formula & symmetry & system & theory & remark & result \\
\hline
(10-10) La$_3$RhAl$_3$Ge$_2$ surface & P-62m, No. 189 & 6.2 Å film & DFT (r2SCAN) & - & vacuum work function 2.92 eV \\
LiInI4O12 & - & sheet & DFT (PBEsol) & - & electron affinity (EA) 3.77 eV \\
V$_3$Ag$_2$SbS$_6$ & P31m, No. 157 & P-on-S substitution (3-fold site), 1 in 18 & DFT (LDA) & doubtful: it includes the strain energy of another functional's geometry & energy of substitution 1.54 eV \\
K4PtP2 & R-3m & Ba substituting for K (6-fold site), 1 in 16 & AM05 & doubtful: a missing or small moment may come from starting with too little spin, or none & DOS near E$_F$ (about ±0.4 eV) 0.652 states/eV per atom \\
MnFe4PtNi4 & P4mm & - & DFT (PBEsol) & - & S-wave velocity of the polycrystalline material 3.244 km s⁻¹; elastic-constant Debye temperature T$_D$ 478.5 K \\
Ni$_3$InSnSe$_2$ & R-3m, No. 166 & Te-on-Se substitution, 1 in 8 & MACE-MPA-0 (machine-learned potential) & - & energy of substitution 0.65 eV \\
HfPdZn$_2$ & F-43m, No. 216 & neutral Zn monovacancy (next to 4 Hf and 4 Zn), 32-atom cell & AM05 & - & DOS near E$_F$ (about ±0.4 eV) 0.472 states/eV per atom \\
SnGe2SeTe2 & Cm & (010) surface, 4.2 Å film & hybrid DFT (HSE06) & - & computed energy band gap 1.08 eV \\
Pd$_2$Cu$_2$Sn & C2/m, No. 12 & Ni-on-Pd substitution, 1 in 12 & DFT (r2SCAN) & - & lattice constant a 8.028 Å; b 4.009 Å; c lattice constant 5.759 Å; mean dopant–neighbour distance over the 12 closest atoms 2.706 Å; relative variation of the volume per atom -1.093 % \\
(100) Zr$_3$Se surface & I-4, No. 82 & 11.0 Å film & DFT (LDA) & - & vacuum work function 3.61 eV \\
TaNb$_{12}$Sb$_3$ & Pmmm, No. 47 & - & hybrid DFT (HSE06) & - & DOS near E$_F$ (about ±0.4 eV) 0.533 states/eV per atom \\
MnSe & Amm2, No. 38 & As-on-Se substitution (5-fold site), 1 in 12 & hybrid DFT (HSE06) & - & energy of substitution 2.06 eV \\